Simulation summary

Q: What does r²SCAN give for CaBiO(PO4) in P-1, no. 2?
A: The average self-force constant of Ca is 113 N/m, the average self-force constant of Bi is 246 N/m, the average self-force constant of P is 990 N/m and the average self-force constant of O is 287 N/m.

Q: What does r2SCAN+rVV10 give for RbGdTe4 in P4/nbm, no. 125?
A: The average self-force constant of Rb is 28 N/m, the average self-force constant of Gd is 101 N/m and the average self-force constant of Te is 82 N/m.